First-principles data

CuAu-ordered GaAlAs2, Ti at an interstitial site, alloy with an ordered atomic arrangement by DD-RSH-CAM => shortest Ti–Ga separation, defect charge +2 2.69 Å, shortest Ti–Ga separation, defect charge +1 2.62 Å, shortest Ti–Ga separation, defect charge 0 2.57 Å
In-Zn-O in the amorphous phase (In:Zn at. ratio 1:3), Zn atom (neighbours O at 1.95, 1.98 and 1.99 Å; H at 1.64 Å; nearest metal Zn at 2.77 Å; 1.64 Å from the defect) at an O vacancy holding two H (charge 0; as two H on metals; the missing O was bonded to 1 In and 3 Zn; nearest metals Zn at 1.9 Å, Zn at 2.1 Å, Zn at 2.2 Å, In at 2.3 Å and Zn at 3.0 Å) by r2SCAN meta-GGA (remark: not checked against measurements; a learned potential made the glass; with the core hole its sign may differ) => Zn 1s binding energy shift without final-state effects, relative to the Zn average in the defect-free film 0.20 eV, initial-state contribution to the Zn 1s binding energy shift, referenced to the same atom with no defect present 0.35 eV
aluminium nitride, Ga_i diffusion, path: the lowest for long-range travel within one plane, charge +3 by DFT (PBEsol) (remark: a rival form or path lies close; not checked against measurements) => migration volume ΔVm = ∂Em/∂P 5.6 Å3, ∂Em/∂ε_biax in the (001) plane, tensile strain positive -29 meV/%, lowest (signed) strain coefficient of the migration energy among orientations, under uniaxial tension along [100] -34 meV/%, highest change in migration barrier per unit tensile strain over all orientations, uniaxial stress along [100] 21 meV/%
clean CoSi2(111) with the surface stacking sequence Si/Co/Si, surface Co atom (bonded to 7 Si, and to Cl of the adsorbate; 0.5 Å below the adsorbate-free surface's top heavy atom) beside reacted GeCl4 (split into Cl3Ge (on Co and Si) and Cl (on Co and Si)), at a coverage of 0.91/nm² by PBEsol ΔSCF on r2SCAN+rVV10 geometries (remark: its lab check passed, but had no case like this; other products may be lower) => cobalt 2p3/2 core-electron binding energy shift (ΔCEBE) from the same level in the substrate -0.22 eV